Calculations on cubic Cu$_4$Al (P2$_1$3) (r2SCAN structure) with HSE yield an average carrier speed at the Fermi level of 6.99 ×10⁵ m/s.
Calculations on orthorhombic BaPdAs$_2$ (Cmcm) (r2SCAN structure, axes c < a < b) with HSE yield an average carrier speed at the Fermi level of 8.00 ×10⁵ m/s.
Calculations on CsCl-type YAu (r2SCAN structure) with r²SCAN yield an average carrier speed at the Fermi level of 7.60 ×10⁵ m/s.
Calculations on epsilon-tantalum nitride (P$\bar{6}$2m) (r2SCAN structure) with HSE yield an average carrier speed at the Fermi level of 8.84 ×10⁵ m/s.